With r2SCAN, we obtain for oxygen vacancy (V_O) close to the interface between amorphous HfO2 and amorphous InGa3Zn2O8 (0.7 Å into the amorphous InGa3Zn2O8 from interface 1, total charge +1, reaction: H in the O vacancy → the vacancy + H on a nearby anion) (remark: one path at one site in one model; only H's modes are counted; not checked against measurements) a zero-point correction to the forward barrier (with hydrogen) of -0.078 eV, a zero-point correction to the forward barrier (with deuterium) of -0.055 eV, a zero-point correction to the reverse barrier (with hydrogen) of -0.179 eV, a zero-point correction to the reverse barrier (with deuterium) of -0.127 eV, a zero-point correction to the reaction energy (with hydrogen) of 0.101 eV and a zero-point correction to the reaction energy (with deuterium) of 0.071 eV. Calculations on the gas-phase dissociative electron attachment e⁻ + Hf(NMe2)2(NEtMe) → Hf(NMe2)2 + NEtMe⁻ with ωB97M-V//ωB97X-D3(BJ) (remark: not checked against measurements) yield a thermochemical threshold energy at 0 K of 3.04 eV. With r2SCAN ΔSCF on HSE06 geometries, we obtain for an O atom (bonded to 2 Al at 1.75 Å and 1 In at 2.15 Å; 1.3 Å into the amorphous Al2O3 from the interface) in a stack of cation-terminated In0.5Ga0.5As(001) capped with Al2O3 (remark: atoms' shifts narrowly missed their lab check; one small model of the interface; the alloy is an ordered stand-in) a core-level O 1s binding-energy shift (relative to the mean line inside the amorphous Al2O3) of -0.60 eV. Calculations on the etch step *Ti + *Cl → TiCl(g) (the Ti is an adatom, and takes Cl from the terrace) on Ti(0001) at a terrace loading of 0.8 Cl/nm² (in-plane supercell area: 1.19 nm2) with rev-vdW-DF2//r2SCAN+rVV10 (remark: not checked against measurements; its electronic state is in doubt; r2SCAN+rVV10's magnetism here may be an artefact; the saddle may be that of another motion) yield an activation barrier of 0.16 eV and a reverse barrier (from the adsorbed products) of 0.09 eV. Calculations on *CCOH → *CCO + *H over Ru(0001) with optB88-vdW//rev-vdW-DF2 (remark: the same calculation in rev-vdW-DF2 missed its lab check) yield an activation barrier from the adsorbed reactant of 1.05 eV. Calculations on a surface Co atom (bonded to 9 Co, and to Si and Cl of the adsorbate; 0.2 Å above the adsorbate-free surface's top heavy atom) beside reacted Si(nPr)Cl3 (split into C3H7ClSi (on Co) and 2 × Cl (on Co)) on bare Co(0001) (coverage 1.19 per nm²) with RPBE ΔSCF on r2SCAN+rVV10 geometries (remark: its lab check passed, but had no case like this; its calibration, in a metal, may not carry over; other products may be lower; about the mean of a spin-split line) yield a core-level Co 2p3/2 binding energy (from the Fermi level, calibrated to one measured line) of 778.13 eV. With r2SCAN on HSE06 geometries, we obtain for the fluorine-boron pair (F(i)–B(C)) in 4H-silicon carbide (4H polytype, charge +1, spin 1/2, on the quasi-cubic site of C, about Cs symmetry, nucleus: C with 4 Si at 1.87 to 1.92 Å, 3.15 Å from the atom with the most spin, mean of 2 alike) (remark: in a test radical the isotropic part was over 25% off the all-electron value) an isotropic ¹³C hyperfine coupling a of 5.97 MHz and an axial ¹³C hyperfine coupling b (A∥ = a + 2b) of 3.90 MHz. With harmonic transition-state theory on optB88-vdW//rev-vdW-DF2, we obtain for the reaction HMe-amd* → Me-amd* + H* on Al/Rh-terminated RhAl(110) (HMe-amd: N,N'-dimethylacetamidine, Me-amd: N,N'-dimethylacetamidinate) (remark: the same calculation in rev-vdW-DF2 missed its lab check on barriers) a log10 of the forward rate constant in s⁻¹ (200 °C) of 10.9, a log10 of the forward rate constant in s⁻¹ (300 °C) of 11.6, a log10 of the forward rate constant in s⁻¹ (400 °C) of 12.0, a log10 of the backward rate constant in s⁻¹ (300 °C, per site at unit coverages) of 4.5 and a log10 of the reaction probability per collision from the gas (300 °C) of 0.0. Calculations on the fragmentation of adsorbed CCCCC into CCC and C2 adspecies on Si-terminated NbSi2(10-12) with harmonic transition-state theory on optB88-vdW//rev-vdW-DF2 (remark: the same calculation in rev-vdW-DF2 missed its lab check on barriers; the surface itself rearranges) yield a log10 of the forward rate constant in s⁻¹ (200 °C) of 3.7, a log10 of the forward rate constant in s⁻¹ (300 °C) of 5.3, a log10 of the forward rate constant in s⁻¹ (400 °C) of 6.5 and a log10 of the backward rate constant in s⁻¹ (300 °C, per site at unit coverages) of 1.4. Calculations on an N atom (in C10H24N3W; bonded to C and W; one of 2 alike) of the adsorbed product of the step O-H* + W(NtBu)2(NMe2)2 → O-W(NtBu)2(NMe2)* + HNMe2 on low-cristobalite SiO2 (101) facet terminated by single silanols at 4.9/nm² (adsorbed at an areal density of 0.61/nm²) with HSE06 ΔSCF on r2SCAN+rVV10 geometries (remark: its lab check passed, but had no case like this; the product may have lower forms) yield a core-level N 1s binding energy (from the vacuum level of the adsorbate-free surface, calibrated to one measured line) of 402.75 eV. Calculations on dissociation of adsorbed CF3C(O)CC(CF)O into CC(O)CC(CF3)O* and F* on Al-terminated θ-CuAl2(001) with rev-vdW-DF2 yield a C-F distance in the transition state (breaking bond) of 2.05 Å, a magnitude of the transition state's imaginary frequency (rigid slab) of 189 cm-1, a net Bader charge on the adsorbate in the transition state of -3.54 e and a zero-point correction to the forward barrier of -0.04 eV. With HSE06, we obtain for atomic chlorine adsorbed on a freestanding monolayer of gray arsenic (remark: not checked against measurements) a binding energy of the free neutral atom to the sheet (positive if bound) of 1.39 eV.